formula; symmetry; theory; result
orthorhombic dichlorine tetroxide; P212121, #19; r2SCAN+D4; "lattice energy 37.7 kJ/mol; lattice energy without the dispersion term 15.2 kJ/mol"
hexagonal NbBr2Cl3; P63/mmc, #194; optB86b-vdW; lattice energy 85.2 kJ/mol
rhombohedral thiophosphoryl fluoride; R3m, #160; r2SCAN+D4; lattice energy 23.0 kJ/mol
triclinic AuXeF7; P1, #1; r2SCAN+D4; lattice energy 107.0 kJ/mol
orthorhombic ReH3CO3; Pmn21, #31; r2SCAN+rVV10; "lattice energy 71.8 kJ/mol; lattice energy without the dispersion term 37.1 kJ/mol"
monoclinic S18Cl2; C2, #5; r2SCAN+D4; lattice energy 187.9 kJ/mol
monoclinic As2Te6Cl4; C2, #5; r2SCAN+D4; lattice energy 188.7 kJ/mol
rhombohedral arsine; R3, #146; rev-vdW-DF2; lattice energy 17.3 kJ/mol